Computed values

At the r²SCAN level, scandium zirconium carbide (ScZrC) in F-43m shows a formation energy per atom of -0.6 eV/atom.
According to r²SCAN, the V_Ca[0] defect in calcium tin telluride (Ca5Sn2Te8) in Immm has a net moment change per monovacancy (ΔM_vac) of 0.00 μB.
At the r²SCAN level, IrCu2Be15 in Imm2 shows a net spin moment of 0.0 μ_B/atom.
At the GGA-PBEsol level, vanadium rhenium nitride (V3Re4N6) in P-6m2 shows a ρ_calc of 12.92 g/cm3, a decomposition energy (negative if stable) of 23 meV/atom and a N(E_F) of 0.27 per eV per atom.
According to r2SCANh, Mg2Li4GeSe2 in P-3m1 has a net spin moment of 0.0 μ_B/atom.
According to a fit to the RPA's screening (on r2SCAN's bands), lithium vanadium oxide (Li3VO4) in Pmn21 has an inverse screening radius of 1.35 Å⁻¹.
According to a hydrogen-like model (on r2SCAN's band mass), Na on Be's site in LiBe2InTe4 in Pmn21 (remark: a hydrogen-like estimate) has a distance of the deepest charge transition level from the closer band edge of 0.07 eV and an acceptor level position above E_v of 0.07 eV.
According to r²SCAN, Ba12Zr9Mo2O36 in R-3m has a K_0 of 140 GPa.